When cubic Gd1 Pt3(111) surface (Pm$\bar{3}$m, No. 221) (11.8 Å film) is calculated with rev-vdW-DF2+U (remark: doubtful: it includes the strain energy of another functional's geometry), the surface energy is 1.78 J/m^2. When the (010) surface of TiVO4 (Cmmm) (13.0 Å film) is calculated with LDA, the work function Φ is 5.50 eV. When the (110) surface of L10 NiMn (P4/mmm) (6.1 Å film) is calculated with PBE, the surface energy is 1.76 J/m^2. When the neutral point defect V$_\text{Si}$ in low quartz (silicon(IV) oxide) (27-atom cell, Si-rich) is calculated with PBE, the ΔE$_{f}$ is 15.81 eV. When orthorhombic Mo1 Nb1 W2(010) surface (Cmm2, No. 35) (9.0 Å film) is calculated with PBE, the work function Φ is 4.60 eV. We ran RPBE on Heusler FeCo$_{2}$In(110) surface (8.3 Å film) (remark: doubtful: it includes the strain energy of another functional's geometry) and found that its surface energy is 1.25 J/m^2. When the point defect Au$_\text{Mn}$ in orthorhombic Mn1 Rb2 S2 (Ibam, No. 72) (1 in 6) is calculated with PBE (remark: not the ground state), the substitutional energy is 0.82 eV. When cubic Cs1 K1 Se1 (F$\bar{4}$3m, No. 216) is calculated with AM05, the mean electronic dielectric constant ε$_{∞}$ is 3.453, the orientationally averaged refractive index in the long-wavelength limit is 1.858 and the extraordinary minus ordinary refractive index is 0.000.